Simulation summary

Formula & Symmetry & Case & Method & Result \\
\hline
ZrAl$_4$C$_4$ & P-3m1, No. 164 & nonmagnetic calculation & r2SCAN & formation energy per atom -0.39 eV atom⁻¹ \\
Eu$_2$O$_2$Te & I4/mmm, No. 139 & - & r2SCAN & site magnetic moment (max.) 6.12 Bohr magnetons; saturation magnetization 1.35 T; Fermi-level spin polarization magnitude 75 %; energy change from FM to the most stable non-FM ordering 7 meV per magnetic atom \\
r-TiAl$_2$ & - & - & r2SCAN & B$_0$ 118 GPa \\
NaOs$_3$O$_9$ & P-3m1, No. 164 & - & r2SCAN & calculated energy gap 0.00 eV \\